r2SCANh predicts that BiSbIn6S12 [Pm] (remark: doubtful: it includes the strain energy of another functional's geometry) has a mixing energy relative to BiIn3S6 and SbIn3S6 in the P21/m structure of -0.097 meV/atom.